Calculated properties

Q: What does r2SCAN + transition-state theory give for H_i in amorphous SnO2 (156-atom model no. 2) (remark: a learned potential made the glass; not checked against measurements)?
A: The D(H⁺)/D(D⁺) at 100 °C is 1.1, the D(H⁺)/D(D⁺) at 200 °C is 1.2, the D(H⁺)/D(D⁺) at 300 °C is 1.2 and the D(H⁺)/D(D⁺) at 400 °C is 1.3.